Calculations on chalcopyrite CuGaSe2 with PBEsol+D3(BJ) yield a calculated electronic band gap of 0.32 eV. Measurements on it find a band gap of 1.68 eV (bulk).
With PET-OMat-S (machine-learned potential), we obtain for In3GaPSb2As in Pmm2, No. 25 a mean atomic volume of 30.6 Å3/atom.
With r²SCAN+rVV10, we obtain for PtCoGeSi in Pmc21, No. 26 an electronic density of states near the Fermi level (within about 0.2 eV) of 0.205 states/eV per atom.
Calculations on In3GaO6 in R3 with DFT-PBEsol yield a mean atomic volume of 11.9 Å3/atom.
With DFT-PBEsol, we obtain for LaB2 in P6/mmm, No. 191 ((11-20) in-plane biaxial strain of +3%) a mean atomic volume of 13.7 Å3/atom.
With DFT (LDA), we obtain for AgCu2Sn in Amm2, No. 38 an electronic density of states near the Fermi level (within about 0.2 eV) of 0.257 states/eV per atom.
Calculations on MgCdZnO3 in Imm2, No. 44 (under uniaxial strain of -3% in the [100] direction) with DFT-PBE yield a lowest optical phonon frequency at Γ (imaginary shown as negative) of 78.88 cm^-1.
Calculations on SrCaSn2O6 in Fm-3m, No. 225 with DFT-r2SCAN yield an a-axis length of 8.091 angstrom, a density of 5.782 g/cc, an average nearest-neighbour interatomic distance of 2.190 angstrom, a minimum distance from Ca to its nearest neighbors of 2.861 angstrom and a maximum distance from Ca to its first-shell neighbors of 2.861 angstrom.